Computed values

Formula; Symmetry; System; experiment; Functional; Remark; Result
Al₂AgCuS₃Te; P1; -; -; GGA-PBEsol; -; "longitudinal wave velocity of the polycrystalline aggregate 4.879 km/s; speed of sound (shear waves, polycrystal) 2.404 km/s; elastic Debye temperature θD 289.9 K"
RhCoMgCa₂; C2/c; -; -; GGA-PBEsol; doubtful: the cell and its end members may not have kept one structure; mixing energy relative to Ca₂MgRh₂ and Ca₂MgCo₂ in the Immm structure -3.641 meV atom⁻¹
Bi₃In₃Se₈; R3̄m; tellurium atom occupying a bismuth lattice site, 1 in 6; -; BEEF-vdW; doubtful: it includes the strain energy of another functional's geometry; energy of substitution 1.50 eV
Sn₄NiPd; P2₁/c; (010) surface, 10.4 Å film; -; GGA-PBEsol; doubtful: this method may have relaxed the cell to another structure than the given one; E_vac − EF 4.27 eV
SnGe₃; C2/m; neutral missing germanium atom (site 3 of 6), 32-atom cell, Sn-rich; -; GGA-PBEsol; doubtful: it relaxed to a cell whose proportions differ from the given one's by over 8%; E_form 2.06 eV
Ta₄CS₅; C2/m; (100) surface, 14.6 Å film; -; r²SCAN; -; electronic density of states near the Fermi level (within about 0.2 eV) 0.244 states/eV per atom
Bi₂VZr₃Hf₃; P31m; -; -; BLYP; doubtful: the average over energy may be far from the value at the Fermi level itself, and can even change the other way; electronic density of states near the Fermi level (within about 0.4 eV) 0.855 states/eV per atom
CoLi₂GeS₄; Pc; neutral native sulfur interstitial, 32-atom cell; -; r²SCAN; -; "net magnetic moment of the simulation cell (spin only) 10 μB; maximum local spin moment 2.399 μB"
Ga₄Ti₂Dy; I4/mmm; -; -; BEEF-vdW; -; "electronic density of states near the Fermi level (within about 0.4 eV) 1.277 states/eV per atom; degree of spin polarisation around EF -34.06 %; maximum local spin moment 4.577 μB"
CsCl-type RuSi; Pm-3m; Zn substituting for Ru, 1 in 16; -; DFT-LDA; -; electronic density of states near the Fermi level (within about 0.4 eV) 0.229 states/eV per atom
CaAlSi; I41md; -; -; r²SCAN+D3(BJ); doubtful: it includes the strain energy of another functional's geometry; formation energy per atom -0.45 eV per atom
Sn₂Ca₇GeN₂; Cmmm; -; -; r²SCAN; -; "unit cell dimension a 4.798 Å; unit-cell parameter b 23.95 Å; c-axis length 4.890 Å"
Sc₃TeSe; P2₁/m; (010) surface, 3.9 Å film; -; GGA-PBEsol; -; surface energy σ 0.92 J m-2
Sn₃ZrS₈; P3m1; indium atom occupying a tin lattice site (site 1 of 3), 1 in 9; -; DFT-LDA; -; "net magnetic moment of the simulation cell (spin only) 0.988 μB; maximum local spin moment 0.074 μB"
TaZr₂Hf₃N₆; P3m1; neutral missing hafnium atom (site 3 of 3), 48-atom cell, from the pure elements; -; r²SCAN; -; E_form 2.41 eV
ZrHf₃Sr₄O₁₂; P1̄; nitrogen atom occupying an oxygen lattice site (site 6 of 6), 1 in 24; -; r²SCAN50; doubtful; calculated maximum gap around the Fermi energy 5.979 eV
barium titanate (BaTiO₃); C222₁; yttrium atom occupying a barium lattice site (site 1 of 2), 1 in 6; undoped BaTiO3 (tetragonal, P4mm): band gap = 3.3 eV; HSE; -; "calculated maximum gap around the Fermi energy 3.519 eV; calculated E_gap (HOMO-LUMO) 0.000 eV"
Pd₃Sr₃Si; P1̄; neutral missing palladium atom (next to 2 Pd), 28-atom cell; -; HSE; -; electronic density of states near the Fermi level (within about 0.4 eV) 0.411 states/eV per atom
Zn₁₀Au₃PdMg₂; Cm; -; -; r²SCAN; -; "crystallographic density Dx 9.140 g/cm^3; mean NN distance 2.626 Å; unit cell dimension a 10.31 Å; unit-cell parameter b 8.467 Å; c-axis length 6.100 Å; lattice angle β of the conventional cell 107.3 degrees"
HgCsFCl₂; P2₁/m; (010) surface, 4.5 Å film; -; HSE; doubtful: the cells may differ in a second way, such as a distortion that only some of them made, so their differences needn't come from the stated change; calculated Eg^dir 4.954 eV
Al₂Mo₂Ti; P4/mbm; -; -; r²SCAN; -; "unit cell dimension a 6.754 Å; c-axis length 3.390 Å"
Al₂Te₂Se; I4₁md; -; -; WC; -; formation energy per atom -0.48 eV per atom
Mg2Zn4S5Te; P3; -; -; r²SCAN; -; "unit cell dimension a 6.881 Å; c-axis length 6.426 Å"
PdNiCuIn2; P3m1; neutral Cu-on-Pd antisite (next to 3 Cu, 5 In and 3 Ni), 30-atom cell; -; HSE; -; electronic density of states near the Fermi level (within about 0.4 eV) 0.363 states/eV per atom